Relaxed structures from a DFT study of the step MoF6 → MoF5* + F* on bare Co(0001)

They can include metastable forms, forms that only their symmetry keeps from distorting, and reference structures, such as a clean host or a free molecule. Many lattices were held, and may come from another functional. Learned potentials proposed many of the starting structures, and made any amorphous part.

A slab (64 Co, 6 F and 1 Mo atoms, net moment 115.8 μB), relaxed in r2SCAN+rVV10 with the first 32 atoms held:
71
Lattice="9.8533 0 0 -4.9267 8.5332 0 0 0 20" pbc="T T F"
Co 0 1.422 4.75
Co 2.463 1.422 4.75
Co 4.927 1.422 4.75
Co 7.39 1.422 4.75
Co -1.232 3.555 4.75
Co 1.232 3.555 4.75
Co 3.695 3.555 4.75
Co 6.158 3.555 4.75
Co -2.463 5.689 4.75
Co 0 5.689 4.75
Co 2.463 5.689 4.75
Co 4.927 5.689 4.75
Co -3.695 7.822 4.75
Co -1.232 7.822 4.75
Co 1.232 7.822 4.75
Co 3.695 7.822 4.75
Co 1.232 0.711 6.751
Co 3.695 0.711 6.751
Co 6.158 0.711 6.751
Co 8.622 0.711 6.751
Co 0 2.844 6.751
Co 2.463 2.844 6.751
Co 4.927 2.844 6.751
Co 7.39 2.844 6.751
Co -1.232 4.978 6.751
Co 1.232 4.978 6.751
Co 3.695 4.978 6.751
Co 6.158 4.978 6.751
Co -2.463 7.111 6.751
Co 0 7.111 6.751
Co 2.463 7.111 6.751
Co 4.927 7.111 6.751
Co -0.011 1.429 8.831
Co 4.879 1.43 8.831
Co 7.36 1.441 8.773
Co -1.254 3.574 8.812
Co 1.21 3.561 8.794
Co 3.657 3.561 8.793
Co 6.12 3.573 8.811
Co -2.493 5.662 8.798
Co -0.049 5.708 8.823
Co 2.432 5.704 8.78
Co 4.914 5.709 8.819
Co 1.203 7.834 8.799
Co 3.664 7.835 8.8
Co -3.751 7.863 8.794
Co -1.235 7.863 8.788
Co 2.436 1.415 8.879
Co -2.485 7.11 10.575
Co 6.158 0.743 10.701
Co 8.573 0.743 10.702
Co -0.037 2.865 10.706
Co 4.913 2.863 10.706
Co 7.365 2.856 10.708
Co 1.221 4.991 10.695
Co 3.656 4.991 10.693
Co 2.439 7.119 10.702
Co 2.437 2.891 10.775
Co -1.224 4.979 10.83
Co 6.099 4.979 10.82
Co 0.013 7.134 10.778
Co 4.869 7.14 10.778
Co 1.144 0.709 10.953
Co 3.733 0.706 10.954
F 2.442 1.573 12.272
F -4.251 7.853 12.593
F -0.736 7.86 12.575
Mo -2.499 6.655 12.819
F -1.179 5.236 12.944
F 6.042 5.234 12.938
F -2.462 7.631 14.385

A slab (64 Co, 6 F and 1 Mo atoms, net moment 102.6 μB), relaxed in PBEsol with the first 32 atoms held:
71
Lattice="9.8533 0 0 -4.9267 8.5332 0 0 0 20" pbc="T T F"
Co 0 1.422 4.75
Co 2.463 1.422 4.75
Co 4.927 1.422 4.75
Co 7.39 1.422 4.75
Co -1.232 3.555 4.75
Co 1.232 3.555 4.75
Co 3.695 3.555 4.75
Co 6.158 3.555 4.75
Co -2.463 5.689 4.75
Co 0 5.689 4.75
Co 2.463 5.689 4.75
Co 4.927 5.689 4.75
Co -3.695 7.822 4.75
Co -1.232 7.822 4.75
Co 1.232 7.822 4.75
Co 3.695 7.822 4.75
Co 1.232 0.711 6.751
Co 3.695 0.711 6.751
Co 6.158 0.711 6.751
Co 8.622 0.711 6.751
Co 0 2.844 6.751
Co 2.463 2.844 6.751
Co 4.927 2.844 6.751
Co 7.39 2.844 6.751
Co -1.232 4.978 6.751
Co 1.232 4.978 6.751
Co 3.695 4.978 6.751
Co 6.158 4.978 6.751
Co -2.463 7.111 6.751
Co 0 7.111 6.751
Co 2.463 7.111 6.751
Co 4.927 7.111 6.751
Co 7.393 1.413 8.738
Co 6.161 3.563 8.75
Co 2.468 5.691 8.747
Co -3.71 7.827 8.748
Co -1.209 7.826 8.747
Co 0.007 1.419 8.755
Co 2.467 1.417 8.767
Co 4.926 1.419 8.755
Co -1.227 3.563 8.752
Co 1.241 3.553 8.754
Co 3.693 3.553 8.755
Co -2.461 5.666 8.762
Co -0.011 5.699 8.777
Co 4.945 5.699 8.777
Co 1.227 7.809 8.765
Co 3.707 7.809 8.764
Co 6.167 0.713 10.65
Co 8.616 0.716 10.648
Co -0.014 2.843 10.639
Co 4.946 2.842 10.638
Co 7.392 2.805 10.642
Co 1.252 4.981 10.646
Co 3.679 4.979 10.647
Co -2.457 7.123 10.621
Co 1.212 0.713 10.701
Co 3.715 0.712 10.7
Co 2.464 2.899 10.71
Co -1.203 4.927 10.727
Co 6.132 4.927 10.728
Co 2.467 7.11 10.66
Co 0.004 7.126 10.756
Co 4.927 7.127 10.755
F 2.47 1.484 12.127
Mo -2.461 6.475 12.721
F -0.563 7.244 12.689
F 5.493 7.24 12.688
F -1.268 4.938 12.802
F 6.203 4.934 12.801
F -2.463 7.7 14.102
